rhombohedral Ga3Sn2 (space group R-3m, No. 166) by r²SCAN -> Ga–Ga nearest-neighbor distance 2.67 Å, d_NN(Ga–Sn) 2.88 Å
monoclinic RbSrGeCl5 (space group C2/c, No. 15) by r²SCAN+rVV10 -> d_NN(Ge–Cl) 2.38 Å, d_NN(Sr–Cl) 2.81 Å, d_NN(Rb–Cl) 3.20 Å
monoclinic Rb2PbCoF6 (space group C2/m, No. 12) by r²SCAN+U -> d_NN(Co–F) 2.05 Å, d_NN(Pb–F) 2.41 Å, d_NN(Rb–F) 2.89 Å
tetragonal Zr2PdH2 (space group I4/mmm, No. 139) by r²SCAN -> d_NN(Zr–H) 2.09 Å, d_NN(Zr–Pd) 2.89 Å